Calculated properties

crystal, theory, remark, reaction energy (each species adsorbed separately) [eV]
BOH* → OH* + B* on Ru(0001), optB88-vdW//rev-vdW-DF2, not checked against measurements, 1.05
the reaction C2H4* → CH2CH* + H* on Mo(111), rev-vdW-DF2, not checked against measurements, -0.08